Crystal & Space group & Case & Method & Theoretical VBM–CBM gap [eV] \\
\hline
ZrCoSi & Pnma & -1.2% biaxial strain in the (010) plane & r²SCAN & 0.00 \\
Y4C3 & I-43d & at 1.5 GPa & HSE06 & 1.09 \\
La2Au6Al & P-3m1 & -1.6% uniaxial strain along [0001] & LDA & 0.00 \\
Hg$_{5}$ZnSe$_{5}$Te & P3 & +1% biaxial strain in the (0001) plane & HSE06 & 0.15 \\
Ti2NbVO8 & P2/m & +0.5% biaxial strain in the (001) plane & PBEsol & 0.00 \\
V$_{2}$Nb$_{2}$O$_{7}$ & C2/m & - & HSE06 & 1.04 \\
wolframite-type InTaO$_{4}$ & - & - & LC-ωPBE & 10.65 \\
YSn$_{3}$ & Cmcm & at 2 GPa & HSE06 & 0.00 \\
W$_{2}$CoNiSi$_{2}$ & R$\bar{3}$m & - & MGGAC & 0.00 \\
La$_{2}$ScAlO$_{6}$ & C2/m & - & evGW@r2SCAN & 6.51 \\
BaCaZr$_{2}$O$_{6}$ & P4/mmm & - & v2-sregTM & 3.41 \\
NbCu$_{2}$CoAl$_{2}$ & Pmma & -1% uniaxial strain along [010] & HSE06 & 0.00 \\